Simulation summary

Hg4Zn6SeSTe8 (space group Cm) was studied in DFT (PBEsol), where its energy of mixing from Hg2Zn3SeTe4 and Hg2Zn3STe4 in the R3m structure equals -0.126 meV/atom.